Calculated properties

B4 zinc monoxide, Cu_Zn–N_O complex, charge +3, spin 1/2, about Cs symmetry, nucleus: Zn with 3 O at 1.91 Å, 3.16 Å from the atom with the most spin, mean of 2 alike
functional: DD-PBE0 on HSE06 geometries
remark: may be spin-contaminated
⁶⁷Zn quadrupolar coupling constant CQ: 53.3 MHz
net unpaired spin inside the atomic Voronoi polyhedron: 0.012 electrons